bare buckled-dimer Si(100)-p(2×2) + Br (3.4 nm⁻²), recoil ejection of Br from the surface, single trajectory, topmost Br bonded to 1 surface Si atom and given 4.746 eV of kinetic energy along the outward normal, 1.18 nm² supercell, T = 0 K
functional: r2SCAN molecular dynamics
upward displacement of the Br atom at 16.28 fs: 0.53 Å
upward displacement of the Br atom at 35.22 fs: 1.06 Å
upward displacement of the Br atom at 58.12 fs: 1.58 Å
upward displacement of the Br atom at 85.95 fs: 2.05 Å
upward displacement of the Br atom at 121.72 fs: 2.52 Å
upward displacement of the Br atom at 169.41 fs: 3.02 Å